A15 Zr3Au in Pm-3n, +2% biaxial strain in the (110) plane, other dimensions held by r2SCAN => calculated band gap 0.00 eV; vs lab value: unstrained Zr3Au (Pm-3n): band gap = 0 eV (a metal, no gap)
Ba2LaTaO6 in R-3 by PBE => formation energy -3.10 eV per atom
Hf2Ti3CN4 in R-3m by PBEsol => formation energy -1.74 eV per atom
CsCu2Br3 in Cmcm, orthorhombic, -1% uniaxial strain along [010] by GLLB-SC => hole mass (harmonic mean over directions) 1.558 m_e